Crystal  Case  Theory  Remark  pK_a at 25 °C
the aqueous equilibrium [Ni(C6H5N3)(H2O)5]²⁺ ⇌ [Ni(C6H4N3)(H2O)5]⁺ + H⁺  ligand, in any protonation state: benzotriazole  r²SCAN-D4/SMD//B3LYP-D4 with no outer waters and a literature proton hydration energy  the same calculation in ωB97M-V/SMD missed its lab check; the method's mean absolute error on like measurements is 4.0 log units  6.2
H⁺ dissociation from aqueous [BF₃(OH)]⁻ to form [BOF₃]²⁻  -  LC-ωPBE-D3(BJ)/SMD//B3LYP-D4 with no outer waters and a literature proton hydration energy  the same calculation in ωB97M-V/SMD missed its lab check; the method's mean absolute error on like measurements is 4.1 log units  28.9